formula & space group & case & functional & remark & result \\
\hline
AlFeLa$_{2}$O$_{6}$ & P4/mmm & under 3 GPa & DFT-PBE & doubtful & magnetization M 0.25 μB/atom \\
NiCo$_{2}$Mo$_{2}$Si$_{4}$ & P3m1 & -1.5% equibiaxial strain in (0001) & PET-MAD-S 1.6 (machine-learned potential) & - & strain energy per atom 7.161 meV per atom; average in-plane normal stress (+ tensile, − compressive) -5.676 GPa \\
ReWS$_{2}$Te$_{2}$ & P$\bar{6}$m2 & - & PBE+D3(BJ) & - & volume per atom 19.9 Å³ per atom \\
Al$_{2}$Ba & Fd$\bar{3}$m & - & MACE-MPA-0 (machine-learned potential) & - & bulk elastic modulus 34 GPa \\
AlCrO$_{2}$Cl$_{2}$ & Pmm2 & +3% [010] uniaxial strain, lateral dimensions fixed & LDA+U & doubtful & electron effective mass m* 1.17 m_e \\
LaH$_{2}$F & P6/mmm & uniaxial [11$\bar{2}$0] strain of -3% & WC & - & strain energy per atom 4.899 meV per atom; longitudinal stress in uniaxial tension (+) or compression (−) -3.115 GPa \\
Ba3ZrTi2O9 & P4/mmm & -3.6% biaxial strain in the (001) plane & PET-OMAD-S (machine-learned potential) & - & strain energy per atom 40.95 meV per atom; average in-plane normal stress (+ tensile, − compressive) -14.78 GPa \\
alpha-lithia & - & +2.4% equibiaxial strain in (110) & PBE+D3 & - & strain energy per atom 5.423 meV per atom; average in-plane normal stress (+ tensile, − compressive) 4.099 GPa \\
TlScS$_{2}$ & P6$_{3}$/mmc & - & DFT (LDA) & - & computed direct band gap 1.374 eV \\
Ti$_{2}$PbSrO$_{6}$ & P4/mmm & - & DFT-PBEsol & doubtful & electron effective mass m* 0.61 m_e \\
CsCl-type ZnTi & - & +0.8% equibiaxial strain in (001) & PET-MAD-S 1.6 (machine-learned potential) & - & strain energy per atom 0.219 meV per atom; average in-plane normal stress (+ tensile, − compressive) 0.338 GPa \\
Hf3ZrN4 & C2/m & +1.5% uniaxial strain along [010] & DFT-r2SCAN & - & computed energy gap 0.00 eV \\